crystal & case & theory & remark & result \\
\hline
gaseous VEt4 & name: tetraethylvanadium & ωB97M-V//ωB97X-D3(BJ) & - & cation relaxation energy (E_rearranged − E_neutral geometry) -1.64 eV; ΔE for anion relaxation from the neutral equilibrium structure -0.46 eV \\
gaseous Mo(CO)5(thf) & name: pentacarbonyl(tetrahydrofuran)molybdenum & ωB97M-V//ωB97X-D3(BJ) & - & energy change on structural relaxation of the cation after vertical ionization -0.38 eV; anion total energy change from the neutral's equilibrium geometry to its own (a weakly bound complex of fragments) -0.70 eV \\
gaseous MnCp(CO)2(OH2) & name: aquadicarbonyl(cyclopentadienyl)manganese & ωB97M-V//ωB97X-D3(BJ) & - & energy change on structural relaxation of the cation after vertical ionization -0.55 eV \\
gaseous Ge(hmds)2 & name: bis(bis(trimethylsilyl)amido)germanium & ωB97M-V//ωB97X-D3(BJ) & - & energy change on structural relaxation of the cation after vertical ionization -0.62 eV; ΔE for anion relaxation from the neutral equilibrium structure -0.55 eV \\
gaseous PtCp2 & name: bis(cyclopentadienyl)platinum & ωB97M-V//ωB97X-D3(BJ) & - & energy change on structural relaxation of the cation after vertical ionization -0.95 eV; E(anion, rearranged minimum) − E(anion, neutral geometry) -0.82 eV \\
gaseous CoF(iPr-amd) & name: (N,N'-diisopropylacetamidinato)fluorocobalt & ωB97M-V//ωB97X-D3(BJ) & a ground state's spin is unsure; not a one-electron transition, so may not be a spectrum's first strong band & energy change on structural relaxation of the cation after vertical ionization -0.13 eV \\
gaseous YCp2H & name: bis(cyclopentadienyl)hydridoyttrium & ωB97M-V//ωB97X-D3(BJ) & - & cation relaxation energy (E_rearranged − E_neutral geometry) -1.55 eV \\
gaseous P(NH2)(OtBu)2 & name: aminobis(tert-butoxy)phosphine & ωB97M-V//ωB97X-D3(BJ) & - & energy change on structural relaxation of the cation after vertical ionization -1.01 eV \\
gaseous Mo(CO)5(py) & name: pentacarbonyl(pyridine)molybdenum & ωB97M-V//ωB97X-D3(BJ) & - & energy change on structural relaxation of the cation after vertical ionization -0.33 eV; ΔE for anion relaxation from the neutral equilibrium structure -0.15 eV \\
gaseous AsMe2(SiMe3) & name: dimethyl(trimethylsilyl)arsine & ωB97M-V//ωB97X-D3(BJ) & - & energy change on structural relaxation of the cation after vertical ionization -0.69 eV \\
gaseous Ni(Me-amd)2 & name: bis(N,N'-dimethylacetamidinato)nickel & ωB97M-V//ωB97X-D3(BJ) & - & energy change on structural relaxation of the cation after vertical ionization -0.24 eV \\
gaseous Y(OEt)3 & name: triethoxoyttrium & ωB97M-V//ωB97X-D3(BJ) & - & energy change on structural relaxation of the cation after vertical ionization -0.72 eV; ΔE for anion relaxation from the neutral equilibrium structure -0.19 eV \\